formula & space group & case & functional & density of states within about 0.2 eV of the Fermi energy [states/eV per atom] & spin polarization around the Fermi energy [%] & largest local magnetic moment (spin contribution) [μB] \\
\hline
Pd$_2$Co & I4/mmm & (001)-oriented surface, 22.2 Å thick film & r2SCAN & 0.698 & -56.60 & 2.262 \\